{"formula": "Yb2RhRuO6", "sg": "C2/m", "xc": "r²SCAN", "average Bader volume of Yb [Å³]": 13.0, "average Bader volume of Rh [Å³]": 11.7, "average Bader volume of Ru [Å³]": 10.9, "average Bader volume of O [Å³]": 11.1}